AlNb0.35Ta0.65O4 (space group C2/m), chemically disordered alloy by r²SCAN → formation energy per atom -3.16 eV per atom